Computed values

| crystal | case | functional | remark | stable charge across the gap of GaN [e] |
|---|---|---|---|---|
| Ga dangling bond (backed by three N) with the Ga replaced by Zn, near the interface of SiO2 on the polar faces of GaN | Ga-face GaN(0001)/SiO2, interface no. 1, 0.7 Å on the GaN side | HISS | one site in one model; shallow levels aren't counted | 0.00 |
| Ga at the Al site near the GaN(0001) interface with Al2O3 on top | 1.1 Å into amorphous Al2O3 from interface 2 (N face, (000-1), of GaN), site bonded to 1 N + 4 O | TASK | one site in one model; shallow levels aren't counted | 0.00 |